Calculated properties

According to r2SCAN, ordered CdSe₀.₇₅S₀.₂₅ (P-43m, #215) has a calculated band gap of 1.1 eV. According to OFR2, BeCd2SeTe2 (Imm2) has a calculated band gap of 1.1 eV. According to PBEsol, Hg₂MgTe₄Zn (P-4m2, #115) has a calculated band gap of 0.3 eV. At the HSE06 level, Pb₃S₄Sn (C2/m, #12) (+1.5% (001) biaxial strain, out-of-plane dimension fixed) shows a calculated band gap of 0.7 eV. At the PBEsol level, CGaTi₃ (Cmcm, #63) (ε_[001] = -1.6%, uniaxial) shows a calculated band gap of 0.0 eV. At the HSE06 level, Ca2ScRuO6 (Fm-3m) (remark: not the ground state) shows a calculated band gap of 1.8 eV. According to r2SCAN0, HgCdTe2 (Cm) has a calculated band gap of 1.5 eV. At the evGW0@r2SCAN level, Cs2Zn2AsP (C2/m) shows a calculated band gap of 1.1 eV. At the HSE06 level, AgAuTi₄Zr₆ (I4/mmm, #139) shows a calculated band gap of 0.0 eV. According to MS2, MoPdTa₂ (P4/mmm, #123) has a calculated band gap of 0.0 eV. According to r2SCAN, AgCoSe₂ (I-42d, #122) has a calculated band gap of 0.0 eV. At the PBEsol level, Ta2O5 (Pmmn) (+3% uniaxial strain along [010], other dimensions held) shows a calculated band gap of 2.2 eV. In experiments on Ta2O5 (phase not stated), the band gap is 4.0 eV (n-type). According to LDA, Al₃Zn (P-6m2, #187) has a calculated band gap of 0.0 eV. According to r2SCAN0, Rb4Au4Se2TeS (Imm2) (at 2 GPa) has a calculated band gap of 3.5 eV. According to DD-RSH-CAM, wurtzite boron arsenide (P6₃mc, #186) (at 4 gigapascals) has a calculated band gap of 1.8 eV. In the lab, BAs (cubic, F-43m) at ambient pressure shows a band gap of 1.81 eV. According to PBEsol, NV₃ (P6₃22, #182) (lattice fixed to that of Fe₃N) has a calculated band gap of 0.0 eV. Experimentally, unstrained NV3 (phase not stated) has a band gap of 0 eV (metallic, no gap).